compound; symmetry; system; functional; remark; relaxed ΔW_sep per P atom (bulk-to-surface E_seg, negative if embrittling) [eV]; relative shift of the relaxed separation work from the pure-crystal value [%]; relaxed cleavage energy (sum over both faces) [J m⁻²]
TiN; Fm-3m; cleavage through a sheet of P on N sites in the (100) plane, 2.79 P per nm² or 1 per 4 primitive cells of the plane, neutral cell, cut between atomic planes 2.12 Å apart, with Ti and N outermost on both sides; PBEsol on rescaled r2SCAN geometries; not checked against measurements; -3.43; -52.2; 1.422